{"compound": "Al2Ru3Si", "space_group": "P4/mmm", "method": "HSE06", "formation energy from the elements [eV per atom]": -0.90}
{"compound": "Hg3BeMg2Se3Te3", "space_group": "Cm", "method": "PBEsol", "formation energy from the elements [eV per atom]": -0.48}
{"compound": "MoTi2Ge2", "space_group": "C2/m", "method": "PBEsol", "formation energy from the elements [eV per atom]": -0.28}
{"compound": "Ga6SbAs5", "space_group": "Cm", "method": "PET-MAD-S 1.6 (machine-learned potential)", "formation energy from the elements [eV per atom]": -0.26}
{"compound": "InGa3Al2P6", "space_group": "P3m1", "method": "r2SCAN+D4", "remark": "doubtful: it includes the strain energy of another functional's geometry", "formation energy from the elements [eV per atom]": -0.53}
{"compound": "Ag2CaSeTe", "space_group": "P3m1", "method": "LDA", "remark": "doubtful: it includes the strain energy of another functional's geometry", "formation energy from the elements [eV per atom]": -0.70}
{"compound": "NbHfTiC3", "space_group": "Imm2", "method": "AM05", "formation energy from the elements [eV per atom]": -0.81}
{"compound": "Ca2Pd3In", "space_group": "R-3m", "method": "MACE-MPA-0 (machine-learned potential)", "formation energy from the elements [eV per atom]": -0.73}
{"compound": "CdB2GeO6", "space_group": "R-3", "method": "SCAN+rVV10", "formation energy from the elements [eV per atom]": -2.23}
{"compound": "Al6GaP7", "space_group": "I-4m2", "method": "PET-OMat-S (machine-learned potential)", "formation energy from the elements [eV per atom]": -0.60}
{"compound": "Al4RhCu3", "space_group": "Im-3m", "method": "r2SCAN", "formation energy from the elements [eV per atom]": -0.47}
{"compound": "AgHg2BTe4", "space_group": "I-4", "method": "r2SCAN", "formation energy from the elements [eV per atom]": -0.02}
{"compound": "Sc6As2PSb3", "space_group": "C2/m", "method": "MACE-MPA-0 (machine-learned potential)", "formation energy from the elements [eV per atom]": -1.16}
{"compound": "Ca4BaTe5", "space_group": "C2/m", "method": "MACE-MPA-0 (machine-learned potential)", "formation energy from the elements [eV per atom]": -1.69}
{"compound": "ZnScMg2", "space_group": "F-43m", "method": "PET-OMat-S (machine-learned potential)", "formation energy from the elements [eV per atom]": -0.14}
{"compound": "Bi2Ba5OS", "space_group": "P4/mmm", "method": "PBEsol", "formation energy from the elements [eV per atom]": -1.58}
{"compound": "AlGaBa2", "space_group": "R3m", "method": "SCAN", "remark": "doubtful: it includes the strain energy of another functional's geometry", "formation energy from the elements [eV per atom]": -0.37}
{"compound": "Sc2CF2", "space_group": "P-3m1", "method": "r2SCAN+D3(BJ)", "formation energy from the elements [eV per atom]": -2.75}
{"compound": "Ru5NbSi4", "space_group": "P4/mmm", "method": "PET-OMat-S (machine-learned potential)", "formation energy from the elements [eV per atom]": -0.56}
{"compound": "Ce3NaRb2S6", "space_group": "C2/m", "method": "PET-OMat-S (machine-learned potential)", "formation energy from the elements [eV per atom]": -1.75}
{"compound": "Hf2SiGeO8", "space_group": "I-4m2", "method": "LDA", "formation energy from the elements [eV per atom]": -3.23}
{"compound": "BaSrNI", "space_group": "P63mc", "method": "PBEsol", "formation energy from the elements [eV per atom]": -1.24}
{"compound": "Al6GaSb3As4", "space_group": "C2/m", "method": "HSE06", "formation energy from the elements [eV per atom]": -0.12}
{"compound": "AlCo3Nb2", "space_group": "Cmmm", "method": "r2SCAN", "formation energy from the elements [eV per atom]": -0.11}
{"compound": "NaRbH2I4", "space_group": "I222", "method": "r2SCAN", "formation energy from the elements [eV per atom]": -0.90}
{"compound": "Hf3S3Se2Te", "space_group": "Cm", "method": "rVV10", "formation energy from the elements [eV per atom]": -1.39}
{"compound": "SnInSb", "space_group": "F-43m", "method": "HSE06", "formation energy from the elements [eV per atom]": 0.20}
{"compound": "gallium(II) oxide", "space_group": "I4/mmm", "method": "PBEsol", "formation energy from the elements [eV per atom]": -1.58}
{"compound": "CdRu2Hf", "space_group": "P4/mmm", "method": "r2SCAN", "formation energy from the elements [eV per atom]": -0.21}
{"compound": "Co2NiGe2", "space_group": "R3m", "method": "r2SCAN", "formation energy from the elements [eV per atom]": 0.07}
{"compound": "Pt3TeS5", "space_group": "Cm", "method": "vdW-DF-cx", "formation energy from the elements [eV per atom]": -0.43}
{"compound": "Zn2Ba2As2O", "space_group": "I4/mmm", "method": "LDA", "remark": "doubtful: it includes the strain energy of another functional's geometry", "formation energy from the elements [eV per atom]": -1.06}